Crystal & Space group & Method & Result \\
\hline
ZnSiN$_{2}$ & P3m1 & DFT (PBE) & stiffness matrix element C13 78.98 GPa; stiffness matrix element C33 369.4 GPa; stiffness matrix element C44 72.36 GPa \\
MoSeTe & R3m & PBE+D3(BJ) & stiffness matrix element C13 21.44 GPa; stiffness matrix element C33 64.04 GPa; stiffness matrix element C44 27.61 GPa; VRH Poisson's ratio 0.207 \\